{"formula": "H2 dissociation (H2* → 2 H*) on Rh(211) with 2.2 preadsorbed acac ligands per nm²", "case": "1.78 nm² cell, acac: acetylacetonate", "xc": "rev-vdW-DF2", "remark": "this method missed its lab check on clean surfaces' barriers; the clean surface's cell may differ in width", "transition-state energy relative to that on the clean surface, both referenced to the gas phase [eV]": 0.39}